DFT results

Task: estimate the WC result for orthorhombic LaIn<sub>2</sub>S<sub>4</sub> (space group No. 65).
Answer: density of states within about 0.4 eV of the Fermi level 0.163 states/eV per atom

Task: estimate the rev-vdW-DF2 result for Mn<sub>Mo</sub> in β-Mn-type Mo<sub>3</sub>Al<sub>2</sub>C (1 in 12).
Answer: density of states within about 0.4 eV of the Fermi level 0.636 states/eV per atom, spin polarisation near the Fermi level 1.26 %, net spin moment of the cell 2.511 μB and largest spin moment on one atom 2.188 μB

Q: What does HSE06 give for Bi<sub>Sn</sub> in a sheet of HfMoSn<sub>2</sub>Se<sub>8</sub> (1 in 6) (remark: doubtful: a reported test of magnetic order or of stability may not show what is said of it)?
A: The density of states within about 0.4 eV of the Fermi level is 0.149 states/eV per atom.

Q: What does PBEsol give for orthorhombic Mg<sub>14</sub>YSn (space group No. 38)?
A: The density of states within about 0.4 eV of the Fermi level is 0.452 states/eV per atom.

Q: What does HISS give for Zn<sub>Al</sub> in tetragonal Y<sub>2</sub>Cu<sub>4</sub>AlGe<sub>3</sub> (space group No. 115) (1 in 4)?
A: The density of states within about 0.4 eV of the Fermi level is 0.255 states/eV per atom.

Q: What does OFR2 give for neutral V<sub>Zn</sub> (8-fold site) in tetragonal Mg<sub>5</sub>PtZn<sub>4</sub> (space group No. 123) (40-atom cell)?
A: The density of states within about 0.4 eV of the Fermi level is 0.311 states/eV per atom.

Q: What does r2SCAN give for hexagonal Fe<sub>6</sub>Ga<sub>2</sub>B (space group No. 189)?
A: The density of states within about 0.4 eV of the Fermi level is 0.487 states/eV per atom, the spin polarisation near the Fermi level is -59.61 %, the largest spin moment on one atom is 2.760 μB and the orbital moment of the most magnetic element is 0.066 μB.

Task: estimate the r2SCAN+rVV10 result for In<sub>Ag</sub> (13-fold site) in hexagonal Pd<sub>2</sub>Ag<sub>7</sub> (space group No. 189) (1 in 21).
Answer: density of states within about 0.4 eV of the Fermi level 0.306 states/eV per atom

Q: What does HSEsol give for tetragonal PtAu<sub>2</sub>Zn (space group No. 119)?
A: The density of states within about 0.4 eV of the Fermi level is 0.212 states/eV per atom.

Q: What does PBEsol give for neutral V<sub>Li</sub> in orthorhombic LiNb<sub>2</sub>O<sub>4</sub> (space group No. 58) (28-atom cell)?
A: The density of states within about 0.4 eV of the Fermi level is 0.530 states/eV per atom.

Q: What does PBEsol give for orthorhombic Ti<sub>3</sub>Ru<sub>3</sub>IrPt<sub>2</sub>Sn<sub>3</sub> (space group No. 44)?
A: The density of states within about 0.4 eV of the Fermi level is 0.391 states/eV per atom, the shear modulus (Hill average) is 85.45 GPa, the Young's modulus (Hill average) is 226.7 GPa, the highest zone-centre vibration of the computed cell is 255.5 cm⁻¹, the energy of mixing from TiRuIrSn and TiRuPtSn in the I-4m2 structure is -3.492 meV/atom and the Poisson's ratio (Hill average) is 0.326.

Q: What does PBEsol give for Ir substituting for Ti (3-fold site) in Ti8C5 (space group R-3m) (1 in 16)?
A: The density of states within about 0.4 eV of the Fermi level is 0.504 states/eV per atom.

Q: What does PBEsol give for neutral Zr<sub>Zn</sub> in cubic ZrMoZn<sub>4</sub> (space group No. 216) (24-atom cell) (remark: doubtful: the average over energy may be far from the value at the Fermi level itself, and can even change the other way)?
A: The density of states within about 0.4 eV of the Fermi level is 0.575 states/eV per atom.

Task: estimate the r2SCAN result for Sn<sub>Si</sub> in monoclinic Sc<sub>3</sub>SiTe<sub>2</sub> (space group No. 12) (1 in 6).
Answer: density of states within about 0.4 eV of the Fermi level 0.404 states/eV per atom

Q: What does r2SCAN give for neutral V<sub>Se</sub> (next to 2 Cr, 1 Cu and 1 Sb) in rhombohedral Cu<sub>2</sub>Cr<sub>3</sub>SbSe<sub>8</sub> (space group No. 166) (28-atom cell)?
A: The density of states within about 0.4 eV of the Fermi level is 0.263 states/eV per atom, the spin polarisation near the Fermi level is 30.06 %, the net spin moment of the cell is 17.08 μB and the largest spin moment on one atom is 3.112 μB.

Q: What does r2SCAN+SOC give for Cu6As2PS7 (space group Cc) (middle pair)?
A: The density of states within about 0.4 eV of the Fermi level is 0.325 states/eV per atom.